First-principles data

Crystal; Space group; Method; Bulk modulus B0 [GPa]
FeCuZn6; P4/mmm; DFT-r2SCAN; 116
La₂Pt₂Te; P4/mbm; r2SCAN+rVV10; 89
HfNi7; Fm-3m; DFT-r2SCAN; 199
Y3Ag4Al4; Immm; DFT-r2SCAN; 82
PH₄I; P4/nmm; r2SCAN+rVV10; 17
Sr₂IrAuC; P4/mmm; DFT-r2SCAN; 74
IrZnIn2; P63/mmc; DFT-r2SCAN; 129
Sc₅O₆; C2/m; DFT-r2SCAN; 166